Computed values

LAK with a full core hole on r2SCAN geometries gives an O atom (neighbours Ga at 1.94 Å (which has 4 O), In at 2.22 Å (5 O), In at 2.22 Å (5 O), In at 2.30 Å (6 O); 1.67 Å from the defect) at an O vacancy (charge +2; the missing O was bonded to 2 In, 1 Ga and 1 Zn; nearest metals In at 2.0 Å, Ga at 2.1 Å, In at 2.6 Å, Zn at 2.8 Å and Zn at 3.2 Å) in a-In–Ga–Zn–O with cation ratio In:Ga:Zn = 3:1:2 (smeared by 1 eV, energy axis anchored to the peak position measured for ZnO) (remark: such values missed their lab check; a learned potential made the glass; includes a lasting rearrangement of the glass) an oxygen K-edge XAS onset (0.25 Mb cross-section threshold) of 532.08 eV, a centre of gravity of the oxygen K-edge X-ray absorption spectrum over 528–548 eV of 537.94 eV, an energy position of peak 1 of 2 in the O K-edge X-ray absorption near-edge structure of 533.6 eV and a hν at the 2nd of 2 O K-edge absorption maxima of 539.7 eV.
PBEsol on r2SCAN+rVV10 geometries predicts that a shorted capacitor of polar (Pca21) Hf0.5Zr0.5O2 (001) between Mo(110) electrodes (8 cation planes thick, ordered alloy, bcc Mo strained to fit the film, abrupt single-domain model, polarization counted from cubic fluorite, with 1 O removed for each outermost cation at its top interface, at the top electrode) (remark: the same calculation in r2SCAN+rVV10 missed its lab check; includes any change in the interface's bonding) has a ΔφBn on switching P from pointing toward the electrode to pointing away from it of 0.73 eV.
optB88-vdW//rev-vdW-DF2 gives the reaction Ru(cymene)(tmm)* → Ru(CH2C(CH)CH2)(cymene)* + H* on Ru(0001) precovered with 7.5 O per nm² (1.59 nm² cell, cymene: p-cymene, tmm: trimethylenemethane) (remark: the same calculation in rev-vdW-DF2 missed its lab check on clean surfaces' barriers; the clean surface's value is doubtful) a transition-state destabilization relative to the clean surface, both energies referenced to the gas (positive = less stable) of 0.05 eV.
rev-vdW-DF2 predicts that the band of the Si-O stretch of OH bonded to Hf and Si (one mode per cell) at the reacting site after the step Hf-O-H* + HfCl4 → Hf-O-HfCl3* + HCl (earlier: HfCl4 binds at O-H and loses Cl as HCl, then H2O replaces the grafted group's Cl with OH, releasing HCl (three times)) on (101)-oriented alpha-cristobalite SiO₂ with 4.9 Q3 Si-OH surface sites per nm² (simulation cell of 1.6 nm²) (remark: not checked against measurements; the product may have lower forms; less sure, as it couples to atoms that were held) has an infrared intensity per cell for polarization perpendicular to the surface of 3.5 km/mol.
hybrid DFT (HSE06) predicts that Mn on Ga's site next to Sc on Ga's site in wurtzite GaN (P63mc) (charge +1, spin 3/2, about Cs symmetry, nucleus: Ga with 4 N at 1.93 to 1.98 Å, 3.25 Å from the atom with the most spin, mean of 2 alike) (remark: the sign means little, as η is near 1) has a CQ(⁶⁹Ga) of 8.45 MHz and an EFG asymmetry parameter η of 0.99.
r2SCAN on HSE06 geometries predicts that an aluminum–fluorine defect pair (Al_{Zr}–F_{O}) in ordered Hf₀.₅Zr₀.₅O₂ (Pc) (polar orthorhombic phase, Hf and Zr in alternate (001) planes, charge -1, spin 1/2, on the O site with 1 Hf and 2 Zr at a mean 2.11 Å, about C1 symmetry, nucleus: Hf with 7 O at 2.05 to 2.28 Å, 3.29 Å from the atom with the most spin) (remark: hardly checked against measurements for such a metal; the isotropic part lacks core polarization) has an isotropic component of the ¹⁷⁷Hf hyperfine tensor of -15.1 MHz and a ¹⁷⁷Hf anisotropic hyperfine parameter b (A∥ = a + 2b) of 3.48 MHz.
r2SCAN on r2SCAN+rVV10 geometries predicts that Zn-for-Ga substitution at the (21-30) 180° domain wall of wurtzite-structure GaN (array of kinks spaced 2.5 cells apart on an IDB*, wall moves as the kinks move, defect of charge -1, wall area 87 Å²/defect) (remark: not checked against measurements; uncorrected for its images' field, which can attract the wall) has an Ea for the wall step through the defect, easier direction of 1.071 eV, an energy barrier for the domain wall to step through the defect in the harder direction of 1.074 eV, an overall energy barrier for the domain wall to pass the defect, easier direction of 1.246 eV and a highest overall energy barrier for domain-wall motion past the defect in the harder direction of 1.289 eV.
ωB97M-V/C-PCM//B3LYP-D4 gives In–O bond cleavage in In(OH)₂(H₂O)-OIn(OH)₂(H₂O) (a cluster model of In₂O₃) by HF together with H₃O⁺ in aqueous solution (via initial addition of the incoming ligand to the metal, 1 M etchant as a preformed complex, 3 added explicit waters) (remark: this method missed its lab check; a structure keeps a stray imaginary mode; the metal has fewer neighbors than in many solids, so may react far more easily than its film; the metal may hold too few waters; ωB97M-V's barriers on metals are below measured ones; forms with a further bridge, which can be much lower, were left out) a log10 of the Eyring rate constant per bond (s⁻¹) at 25 °C and 1 M preassociated etchant of 1.1.